Calculations on Al₃GaPSb₃ (space group Pm) with r²SCAN yield a ρ_calc of 4.229 g/cm³, an avg. NN distance r_NN of 2.526 angstrom, a lattice parameter along the a axis of 6.954 angstrom, a cell length b of 4.220 angstrom, a c-axis length of 7.319 angstrom and a ∠(a, c) of the conventional cell of 90.03 °.
With PBEsol, we obtain for the C₅Hf₃Zr₂(010) surface (space group Immm) (9.3 Å thick) an E_surf of 1.93 J m⁻².
With HSE06@PBE, we obtain for an atomically thin sheet of HfS₅SeSn₂ (space group Cm) (layer count 2) a theoretical electronic band gap of 1.31 eV.
Calculations on LiNaNb₂O₆ (space group R3) with MACE-MPA-0 (machine-learned potential) yield a mean atomic volume of 12.0 Å³/atom.
Calculations on an atomically thin sheet of GeSb₂Se₂Te₂ (space group R3m) (layer number N = 1) with HSEsol yield a theoretical electronic band gap of 0.87 eV.
Calculations on a carbon atom occupying a nitrogen lattice site (CN) (site 3 of 3) in HfN₄Zr₃ (space group Pmmm) (1 in every 16 substituted) with r²SCAN yield an average DOS within approximately ±0.4 eV of the Fermi level of 0.300 states/eV per atom.
With optB88-vdW, we obtain for the (11-20) surface of NiFe (space group P-6m2) (8.6 Å film) (remark: doubtful) an average DOS within approximately ±0.2 eV of the Fermi level of 0.942 states/eV per atom and a spin polarization near the Fermi level of -68.04 %.
Calculations on the O₄TiV(100) surface (space group Cmmm) (9.8 Å thick) with PW91 yield an average DOS within approximately ±0.2 eV of the Fermi level of 0.323 states/eV per atom, a spin polarization near the Fermi level of 98.88 % and a largest on-site spin moment of 1.005 μ_B.